* monoclinic CdBe2Mg3Te6 [#8]: r²SCAN mean distance from Be to its 4 nearest neighbours 2.512 Å, mean distance from Mg to its 4 nearest neighbours 2.788 Å
* tetragonal Zr2CaSrN4 [#99]: HSE theoretical band gap 2.44 eV
* tetragonal AlNi6Zr [#123], -1.5% (110) biaxial strain: MACE-MPA-0 (machine-learned potential) lowest optical phonon at the zone centre (negative if imaginary) 126.6 cm⁻¹
* trigonal Ga3Sr3Ge2SbO14 [#150], +3% (0001) biaxial strain: r²SCAN lowest optical phonon at the zone centre (negative if imaginary) 37.15 cm⁻¹, mean electronic relative permittivity 3.229, long-wavelength refractive index (mean over directions) 1.797, birefringence (extraordinary less ordinary index) -0.002
* orthorhombic Cu2MgGeTe2Se2 [#42]: N12 volume 25.1 Å³ per atom
* hexagonal NiRu3 [#187]: r²SCAN lattice constant a 2.677 Å, lattice constant c 8.308 Å, density 11.65 g/cm³, mean distance to the nearest neighbour 2.579 Å
* ScSbO4 [Cmmm]: SCAN mean electron mass 0.36 electron masses
* monoclinic TaSi4GeC4 [#8]: HSE energy of formation 0.14 eV per atom
* cubic Pd7Sr [#225]: GGA-PBEsol (remark: without LO-TO splitting) top optical phonon 229 cm⁻¹
* cubic Rh4Sc4Te3S [#215]: GGA-PBEsol shear modulus (Hill average) 47.04 GPa, Young's modulus (Hill average) 125.2 GPa, highest zone-centre vibration of the computed cell 266.8 cm⁻¹, energy of mixing from ScRhTe and ScRhS in the F-43m structure 34.87 meV/atom, Poisson's ratio (Hill average) 0.332, longitudinal speed of sound in a polycrystal 5.090 km/s
* tetragonal NiHfY [#129]: HSE energy of formation -0.33 eV per atom
* monoclinic Cd4Mg2SeSTe4 [#8]: GGA-PBEsol hole mass (harmonic mean over directions) 0.214 m_e, shear modulus (Hill average) 14.33 GPa, Young's modulus (Hill average) 38.64 GPa, highest zone-centre vibration of the computed cell 266.5 cm⁻¹, energy of mixing from MgCd2STe2 and MgCd2SeTe2 in the P3m1 structure -0.794 meV/atom, Poisson's ratio (Hill average) 0.348
* BaCuGa2 [R-3m]: PET-OMat-S (machine-learned potential) energy of formation -0.30 eV per atom
* rhombohedral SnPb3Se4 [#166], -2% (0001) biaxial strain: r²SCAN energy relative to the unstrained cell 5.647 meV/atom, mean in-plane stress, positive in tension -1.585 GPa
* orthorhombic NiHfSi2 [#31]: HSE density of states within about 0.2 eV of the Fermi level 0.199 states/eV per atom
* rhombohedral Ge9Si5 [#160]: PET-OMAD-S (machine-learned potential) shear modulus (Hill average) 43.83 GPa, Young's modulus (Hill average) 109.4 GPa, elastic constant C11 138.0 GPa, elastic constant C12 44.19 GPa, elastic constant C13 34.81 GPa, elastic constant C33 146.0 GPa